DFT results

[r²SCAN-D4//PBE0-D3(BJ)] gas-phase reaction GaH2Cl → GaH + HCl (remark: not checked against measurements): enthalpy of reaction at 298 K = 200.8 kJ/mol